| crystal | method | magnitude of the imaginary vibrational frequency at the first-order saddle point [1/cm] | breaking C-H bond length in the transition state [Å] | breaking Mg-N bond length in the transition state [Å] | d(Mg-H) of the forming bond in the transition state [Å] |
|---|---|---|---|---|---|
| gas-phase reaction Mg(NEtMe)2 → MgH(NEtMe) + MeN=CHMe | PBE0-D3(BJ) | 498 | 1.835 | 2.090 | 1.815 |